Computed values

α-Sr2CrO4 (I4/mmm), (001) surface, 6.3 Å film by r²SCAN -> vacuum work function 2.94 eV
tungsten, (110) surface plane, 11.2 Å film by GGA-PBE -> vacuum work function 4.83 eV; vs experiment: work function 5.3 eV (single crystal, (110) face, approximate consensus of macroscopic specimens)
rock-salt YAs (Fm-3m), (001) surface, 17.2 Å film by WC (remark: doubtful) -> vacuum work function 4.08 eV
C49-titanium disilicide, (100) surface plane, 3.5 Å film by GGA-PBEsol -> vacuum work function 4.43 eV; vs experiment: TiSi2 (Fddd): work function 3.95 eV